Computed values

Q: What does PBEsol give for a neutral Al vacancy (site 2 of 3) in Al5BN6 [R3] (48-atom cell, from the pure elements)?
A: The defect formation energy is 8.25 eV.

Task: estimate the PBEsol result for Al₇GaP₂As₆ [Imm2].
Answer: reciprocal of the direction-averaged inverse hole effective mass 0.240 mₑ and mixing energy relative to Ga₄PAs₃ and Al₄PAs₃ in the Amm2 structure 3.799 meV atom⁻¹